With PBE0-D3(BJ)//ωB97X-D3(BJ), we obtain for the reactant complex of the gas-phase abstraction Al(N(CH3)2)3 + F → Al(CH3NCH2)(N(CH3)2)2 + HF (doublet) (remark: not checked against measurements) an enthalpy relative to the separated reactants at 298 K of -426.6 kJ mol⁻¹.
With r²SCAN-D4//ωB97X-D3(BJ), we obtain for the reactant complex of the gas-phase ligand exchange Mo((CH3)3CN)2(N(CH3)2)2 + BH3 → MoH((CH3)3CN)2(N(CH3)2) + BH2N(CH3)2 (spin-zero state) (remark: not checked against measurements) an enthalpy relative to the separated reactants at 298 K of -175.1 kJ mol⁻¹.
Calculations on an intermediate in the gas-phase ligand-exchange reaction NbI5 + BCl3 → NbClI4 + BCl2I (singlet state, old and new bonds both present) with PW6B95-D3(BJ)//ωB97X-D3(BJ) (remark: not checked against measurements) yield an enthalpy relative to the separated reactants at 298 K of 1.2 kJ mol⁻¹.
Calculations on a reaction intermediate along the gas-phase insertion pathway from BCl3 and GeH2 to BCl2GeH2Cl (singlet state, off-pathway, with both old and new bonds present) with PBE0-D3(BJ)//ωB97X-D3(BJ) (remark: not checked against measurements) yield an enthalpy relative to the separated reactants at 298 K of -86.5 kJ mol⁻¹.